Sc2Ru5Si3 (scandium ruthenium silicide) in Cmc21, #36 was studied in r²SCAN, where its shortest Ru–Si distance equals 2.34 Å, its shortest Sc–Si distance equals 2.70 Å and its shortest Sc–Ru distance equals 2.72 Å.
Within r²SCAN, jeppeite (K2Ti6O13) is found to have a shortest Ti–O distance of 1.76 Å and a shortest K–O distance of 2.68 Å.
Nd2Ni12As7 (neodymium nickel arsenide) in P-6, #174 was studied in r²SCAN, where its shortest Ni–As distance equals 2.24 Å and its shortest Nd–As distance equals 3.01 Å.
Sc2MnRh5B2 in P4/mbm was studied in r²SCAN, where its shortest Rh–B distance equals 2.17 Å, its shortest Mn–Rh distance equals 2.63 Å and its shortest Sc–B distance equals 2.63 Å.